YAsS4 (#2) was studied in PET-OMAD-S+D3(BJ) (machine-learned potential), where its lowest Γ-point phonon frequency excluding acoustic modes (imaginary reported as negative) equals 75.96 cm^-1.
MgGa2Al2 (I4/mmm) was studied in PBEsol, where its N(E) within ~0.2 eV of E_F equals 0.306 states/eV per atom.
Within PBEsol, the TiCoGa2(001) surface (#63) (12.3 Å slab) is found to have a specific surface energy of 1.97 J m-2.
Within PBEsol, Pt8ZrSn7 (P-6m2) (far pair) is found to have a N(E) within ~0.4 eV of E_F of 0.424 states/eV per atom and a pair association energy (negative favors association) of 0.432 eV.